Calculated properties

| compound | symmetry | case | theory | remark | result |
|---|---|---|---|---|---|
| orthorhombic (Pca2_1) ZrO2(111) ferroelectric capacitor with Ru(0001) electrodes at zero bias | - | 6 cation planes thick, hcp Ru strained to fit the film, abrupt single-domain model, polarization counted from cubic fluorite, with 1/2 O removed and 1/2 N added for each outermost cation at its top interface, polarized away from the top interface | r2SCAN+rVV10 | not checked against measurements | shift in the top-electrode electron injection barrier, referenced to the stoichiometric interface -0.10 eV |
| ZrSi2 by thermal ALD from ZrBr4 (first pulse) and SiH4 (second pulse) on the Si-terminated ZrSi2(021) surface (axes c < a < b) | - | doses: 10 Pa for 2 s then 100 Pa for 10 s, with 5 s purges | a mean-field microkinetic model on rev-vdW-DF2 (worse than guessing on published processes) | this model missed its lab check; some by-products' volatility is assumed; self-limited growth | net Si loading per cycle at T = 400 °C 1.2 atoms/nm²; net Zr loading per cycle at T = 400 °C 0.59 atoms/nm² |
| amorphous InGaZnO_x (In/Ga/Zn molar ratio 1/4/1) | - | O atom (neighbours Ga at 1.84 Å (which has 4 O), Ga at 1.85 Å (3 O), Zn at 1.97 Å (4 O); 3.04 Å from the defect) at an O vacancy with one H 4.3 Å away (charge 0; as H on metal; the missing O was bonded to 3 Ga; the metals nearest to the vacant site are Ga at 1.7 Å, Zn at 2.0 Å, In at 2.1 Å, Ga at 3.1 Å and Zn at 3.4 Å) | HSE06 on r2SCAN geometries | a learned potential made the glass; this form is never the stable one in HSE06 | spin-up minus spin-down s-electron count in the atomic PAW sphere 0.006 electrons; p-orbital spin population in the atom's PAW sphere 0.072 electrons |
| the first transition state in the aqueous oxidation of the Ga-P bond of Ga(OH)2(H2O)-PH2 (a cluster model of GaP) by H2O2 | - | 6 further explicit waters, etchant at 1 mol/L, multistep oxidation; at this point: Ga-O forms | ωB97M-V/SMD//B3LYP-D4 | - | Ga–P(leaving group) Wiberg bond index 0.97; charge of the central Ga in Knizia's intrinsic atomic orbital scheme 1.07 e; IAO atomic charge on the departing P atom -0.19 e; Wiberg index of the developing Ga···O bond 0.15 |
| amorphous InGaZnO_x (In/Ga/Zn molar ratio 10/1/1) | - | In atom (bonded to 5 O; 2.94 Å from the defect) at an O vacancy with one H 2.6 Å away (charge -1; as H on metal; the missing O was bonded to 3 In; the metals nearest to the vacant site are In at 1.9 Å, In at 2.2 Å, In at 2.3 Å, In at 2.9 Å and Zn at 3.2 Å) | r2SCAN meta-GGA | not checked against measurements; a learned potential made the glass; it may ionize in a larger cell; metals trap two of the electrons, and in HSE06 such forms are almost never as stable as charge +1; without the cell's charged background, about 0.2 eV higher per unit of positive charge; with the core hole its sign may differ | initial-state In 1s core-level binding energy shift relative to the In average in the defect-free film 0.23 eV; In 1s BE shift (initial state only, same atom, defective minus pristine) 0.06 eV |
| amorphous-phase Ga2O3 | - | reaction Ga-O + HF → Ga-F + H-O of one molecule with one Ga-O bond, one bond chosen for a low-lying TS, d(Ga–O) = 1.84 Å, ∠Ga–O–Ga = 94° and 118° from this bond, 4 O on the attacked Ga, 3 Ga on the leaving O | r2SCAN+rVV10 | not checked against measurements; a learned potential made the glass; the search is unsure in glasses with a metal | encounter complex energy relative to the infinitely separated molecule and glass -0.52 eV |
| α-cristobalite SiO2(101) with a single-silanol density of 4.9 nm⁻² | - | band of the O-C stretch of CH2 bonded to C and O (mixed with the bend of OH bonded to Si; the higher in wavenumber of 2 such; one mode per cell) at the reacting site after the step O-HfCl3* + glycol → O-HfCl2(OCH2CH2OH)* + HCl (earlier: HfCl4 binds at O-H and loses Cl as HCl), 1.6 nm² surface cell | DFT (PBEsol) | not checked against measurements; another conformer than in r2SCAN+rVV10; the product may have lower forms | integrated IR absorption intensity per cell, polarised along the surface normal 3.4 km/mol |
| the reaction Ru(cymene)(tmm)* → Ru(cymene)* + tmm* on Ru(0001) precovered with 7.5 O per nm² | - | 1.59 nm² cell, cymene: p-cymene, tmm: trimethylenemethane | harmonic transition-state theory on optB88-vdW//rev-vdW-DF2 | the same calculation in rev-vdW-DF2 missed its lab check on clean surfaces' barriers; any barrier to entering the layer is left out; only an estimate, as no saddle converged; may be too fast, as any rise to the separated fragments isn't counted | log10 of the reactive sticking probability at 300 °C, assuming no blocking by the layer 0.0 |
| Ag(111) (clean surface) | - | ordered monolayer of the carboxylic acid C12H25NO2 (R-COOH → RCOO* + ½ H2, R = 11-aminoundecyl), grafting density 4.63 molecules/nm², 1 per simulation cell | optB88-vdW on rev-vdW-DF2 geometries | not checked against measurements; noisy by about 0.05 eV | bare-substrate work function 4.80 eV |
| clean amorphous Al2O3 | - | N atom (in C4H12NSi; bonded to 2 C and Si, and to Al of the surface) of reacted SiMe3(NMe2) (split into C4H12NSi (on Al and O) and CH3 (on Al)), surface coverage 0.90 nm⁻² | PBEsol ΔSCF on r2SCAN+rVV10 geometries | its lab check passed, but had no case like this; one small patch, and a learned potential made the glass; other products may be lower | N 1s binding energy (referenced to the vacuum level of the adsorbate-free surface, calibrated to one measured line) 405.27 eV |
| AlOs | Pm-3m | He_{i} migration | PBEsol + harmonic transition-state theory on rescaled r2SCAN geometries and vibrations | not checked against measurements; most of the impurity would be trapped at vacancies, so a measured diffusivity would be lower | base-10 logarithm of the diffusivity D (m²/s) at 100 °C -13.7; base-10 logarithm of the diffusivity D (m²/s) at 400 °C -10.4; base-10 logarithm of the diffusivity D (m²/s) at 800 °C -8.9; diffusion activation energy Q (from the slope of the Arrhenius plot at 400 °C) 0.55 eV; log10 of the diffusion pre-exponential factor D_0 (m²/s) at 400 °C -6.3 |
| SiO2 (amorphous, Si:OH = 6:1, model formula Si36O75H6) | - | reaction Si-O + HBr → Si-Br + H-O of one molecule with one Si-O bond, one typical bond, r = 1.59 Å, θ(Si–O–Si) = 172°, nearest neighbors of attacked Si: 4 O, of leaving O: 2 Si | PBE0-D3(BJ) on r2SCAN+rVV10 geometries | not checked against measurements; the glass is a bond-switching model | encounter complex energy relative to the infinitely separated molecule and glass 0.48 eV |
| bare Co(0001) | - | ordered monolayer of the carboxylic acid C12H22O2 (R-COOH → RCOO* + ½ H2, R = undec-10-enyl), 5.44 molecules per nm², 2 per cell | BEEF-vdW on rev-vdW-DF2 geometries | this kind of calculation missed its lab check; such changes were mostly too negative | ΔWF upon coating -1.02 eV |
| low-density amorphous InGaZnO4 (4.75 g/cm³) | - | Zn atom (bonded to 4 O; 3.59 Å from the defect) at two interstitial H from a split H2 (charge 0; as one H on metal and a hydroxyl; the metals nearest to either H are Zn at 1.9 Å, In at 1.9 Å, Ga at 2.4 Å, In at 2.5 Å and Zn at 3.2 Å) | HSE06 on r2SCAN geometries | such values missed their lab check; a learned potential made the glass | C_Q(⁶⁷Zn) -18.1 MHz |
| zinc-blende AsGa | F-43m | interstitial nitrogen atom, minimum-energy configuration at every charge state | HSE06 hybrid DFT | the spin is unsure | lowest of the three principal elastic dipole components, charge +1, Fermi level pinned to the VBM (positive = lattice dilation) -4.8 eV; middle principal elastic dipole moment at charge +1, Fermi level at VBM (sign convention: positive expands the crystal) 7.6 eV; P_max(q = +1, E_F = E_VBM), largest eigenvalue of the elastic dipole tensor (positive = expansion) 13.8 eV |
| nitrided SiO2 layer on the basal faces of 4H-SiC | - | Si atom (bonded to 1 H at 1.46 Å, 2 O at 1.61 to 1.66 Å and 1 N at 1.73 Å; bonded to the added H; 1.8 Å into the amorphous SiO2 from the interface at the Si face (0001) of 4H-SiC) at an O vacancy with added 2 H (charge +2; 1.3 Å into the amorphous SiO2 from the interface at the Si face (0001) of 4H-SiC) in a stack | HSE06 ΔSCF | atoms' shifts narrowly missed their lab check; one small model of the interface; the frozen core made Si's shifts 12% too large in test molecules; includes this model's interface dipole | ΔBE(Si 2p) vs. the interior average of defect-free 4H-SiC 1.90 eV |
| Al3Zr | I4/mmm | D0₂₃, [001] uniaxial tensile stress, other stress components relaxed to zero | r2SCAN meta-GGA | - | interatomic distance for the most elongated Al–Al neighbor pair under 0% tensile strain 2.929 Å; interatomic distance for the most elongated Al–Al neighbor pair under 1% tensile strain 2.945 Å; interatomic distance for the most elongated Al–Al neighbor pair under 2.5% tensile strain 2.974 Å; interatomic distance for the most elongated Al–Al neighbor pair under 5% tensile strain 3.024 Å; interatomic distance for the most elongated Al–Al neighbor pair under 7.5% tensile strain 3.079 Å; interatomic distance for the most elongated Al–Al neighbor pair under 10% tensile strain 3.137 Å |
| orthorhombic (Pca2_1) Hf0.5Zr0.5O2(001) ferroelectric capacitor with Ta-terminated TaN(111) electrodes at zero bias | - | 8 cation planes thick, ordered alloy, rock-salt TaN strained to fit the film, abrupt single-domain model, polarization counted from cubic fluorite, with 1/2 O added and 1/2 H added for each outermost cation at its top interface | RPBE on r2SCAN+rVV10 geometries | not checked against measurements; an electrode reconstructed; a band edge may be pinned at the Fermi level; such voltages were far off in lab checks, mostly with the wrong sign | (φ_n^top − φ_n^bottom)/e at zero displacement field -0.45 V |
| 8-formula-unit BaTiO3 perovskite supercell with 1 Pb substituted for Ba | - | monodomain R3m crystal, stress-free lattice, a ≤ b ≤ c in the pseudocubic frame, fixed-strain values at 0 K | r2SCAN+rVV10 with PBEsol's Born charges and ε∞ | this method missed its lab check; the field probably drives it into or near another form; the cell is polar, so this may be a frozen ferroelectric's response | effective dielectric constant along the c axis over a ±1 MV/cm field range 76.6; induced polarization P_ind at E = 1 MV/cm (along c, stiffer polarity) 4.82 μC/cm2; stored energy density U for a 1 MV/cm field in the less polarizable sense of the c axis 2.29 J/cm³; field-induced polarisation along c at 1 MV/cm, softer sense 8.58 μC/cm2; W_st at 1 MV/cm (field along the softer of ±c) 5.07 J/cm³ |
| monoclinic O2Zr | - | gold incorporated on the zirconium sublattice, charge -2, spin 1/2, about C1 symmetry, nucleus: O with 1 Au at 2.09 Å and 3 Zr at 2.09 to 2.24 Å, 2.09 Å from the atom with the most spin | HSE06 hybrid DFT | - | oxygen-17 hyperfine interaction tensor eigenvalue closest to zero -36.7 MHz; ¹⁷O principal hyperfine coupling constant (middle by magnitude) -36.9 MHz; oxygen-17 hyperfine interaction tensor eigenvalue farthest from zero -74.7 MHz; core contribution to the ¹⁷O Fermi contact term 9.85 MHz |
| COH adsorbate on Al/Cu-terminated η2-CuAl(001) slab (axes b < c < a) | - | - | rev-vdW-DF2 | this method missed its lab check | formation energy w.r.t. CH4(g) + H2O(g) + H2(g) 2.56 eV |
| Ta substituting for Ru in amorphous Ru72B28 | - | unweighted average over sites | PBEsol on r2SCAN geometries | not checked against measurements; a learned potential made the glass; only 2 sites gave a value; sites were chosen for an easy hop of the host's atom | migration energy for exchange with a neighbouring Ru vacancy 0.71 eV |
| scandium and molybdenum co-doped tetragonal-phase ZrO2 (P42/nmc), at 12.5% and 6.25% of cation sites, respectively | - | zero pressure, one Zr26Sc4Mo2O64 SQS | HSE06 on r2SCAN+rVV10 geometries | not checked against measurements | highest occupied energy level vs. that of the polar Pca2_1 polymorph, aligned on the anions -0.17 eV; conduction-band offset relative to the polar Pca21 phase (anion-aligned) 0.39 eV |
| gaseous HOCl | - | name: hypochlorous acid | binary-encounter-Bethe (BEB) theory on G0W0 levels//ωB97X-D3(BJ) | not checked against measurements | electron collisional ionisation rate coefficient in a Maxwellian plasma with kT_e = 2 eV 7.6e-17 m³/s; electron collisional ionisation rate coefficient in a Maxwellian plasma with kT_e = 3 eV 7.5e-16 m³/s; electron collisional ionisation rate coefficient in a Maxwellian plasma with kT_e = 5 eV 5.7e-15 m³/s; electron collisional ionisation rate coefficient in a Maxwellian plasma with kT_e = 10 eV 3.3e-14 m³/s |
| reaction Ru(Me-amd)2(CO)2* → Ru(Me-amd)(CO)2* + Me-amd* on Al-terminated RuAl(100) precovered with 13.6 H per nm² | - | 1.61 nm² cell, Me-amd: N,N'-dimethylacetamidinate | harmonic transition-state theory on optB88-vdW//rev-vdW-DF2 | the same calculation in rev-vdW-DF2 missed its lab check on clean surfaces' barriers; the barrier may be far too high, as the path may not begin at the reactant's lowest pose; DFT didn't follow the whole path; may be too fast, as any rise to the separated fragments isn't counted | log10 k_fwd (s⁻¹) at 200 °C 0.3; log10 k_fwd (s⁻¹) at 300 °C 2.5; log10 k_fwd (s⁻¹) at 400 °C 4.0 |
| adsorbed SiBr3 on Si-terminated Mo5Si3(110) | - | - | rev-vdW-DF2 | - | net adsorbate charge (Bader partitioning of the electron density) -0.72 e; Δφ on adsorption at 1.01 nm² per adsorbate -0.03 eV; highest unscaled harmonic adsorbate frequency ω_max 283 1/cm |
| tetragonal rutile O2Sn | - | cobalt incorporated on the tin sublattice, charge +1, spin 1, about C2v symmetry, nucleus: Co with 6 O at 1.81 to 1.99 Å, part of the defect and with the most spin | DD-PBE0 on HSE06 geometries | not checked against measurements; the ground state is unsure | e²Qq/h (⁵⁹Co) -134 MHz |
| RhCl(CO)2* → RhCl(CO)* + CO* on CH3-precovered (5.9 nm⁻²) Al/Rh-terminated RhAl(110) | - | supercell area of 1.01 nm² | rev-vdW-DF2 | this method missed its lab check on clean surfaces' barriers; it may split as it lands | activation barrier relative to the adsorbed reactant 0.30 eV |
| surface reaction CHCHCCHC* → CHCCHC* + CH* on the Si termination of HfSi(210) indexed with b < c < a | - | - | rev-vdW-DF2 | not checked against measurements | reaction energy relative to isolated adsorbed species, without coadsorbate interactions 0.69 eV |
| Rh(CH2CHCH2)(CO)2(g) + 8 H2O(g) → Rh(s) + 5 CO2(g) + (21/2) H2(g) | - | - | RPBE//rev-vdW-DF2 | this method missed its lab check, putting depositions too far uphill | ΔE_el for the reaction 2.38 eV; reaction free energy at 200 °C with each gas at 1 bar -2.43 eV; reaction free energy at 300 °C with each gas at 1 bar -3.05 eV; reaction free energy at 400 °C with each gas at 1 bar -3.71 eV |
| reaction Mo((CH3)3CN)2(N(CH3)2)2* → Mo((CH3)3CN)(N(CH3)2)2* + (CH3)3CN* on Si-terminated tetragonal MoSi2(112) precovered with 2.4 N(CH3)2 per nm² | - | supercell area of 1.65 nm² | harmonic transition-state theory on RPBE//rev-vdW-DF2 | the surface itself rearranges; the layer rearranges into a higher form than its reference, and a lower one may exist; may be too fast, as any rise to the separated fragments isn't counted; the reactant is unbound in this method, so this means little | log10 k_fwd (s⁻¹) at 200 °C -15.6; log10 k_fwd (s⁻¹) at 300 °C -10.8; log10 k_fwd (s⁻¹) at 400 °C -7.4 |
| gas-phase formation of W(OH)3Cl2 and HCl from W(OH)2Cl3 and H2O by protonolysis | - | - | ωB97M-V//ωB97X-D3(BJ) | this method missed its lab check on transition metals' reaction enthalpies; strong spin-orbit coupling is left out | reaction enthalpy ΔH_r (298 K) 3.9 kJ/mol; reaction free energy ΔG at 100 °C and 1 bar 6.3 kJ/mol; reaction free energy ΔG at 200 °C and 1 bar 6.7 kJ/mol; reaction free energy ΔG at 300 °C and 1 bar 7.0 kJ/mol; reaction free energy ΔG at 400 °C and 1 bar 7.2 kJ/mol |